Calculated properties

According to RPBE//rev-vdW-DF2, the SiF₃N(CH₃)₂* → SiF₂N(CH₃)₂* + F* step on the Si-terminated RhSi(011) slab (MnP prototype, axes b < a < c) (remark: the saddle is mainly another motion than the bond's breaking) has an Ea,app (from the gas-phase reactant) of 0.59 eV.
According to r2SCAN+rVV10, bulk diffusion of O in Rh (remark: the same calculation in r2SCAN missed its lab check) has a diffusion activation energy Q, including any defect formation of 1.55 eV.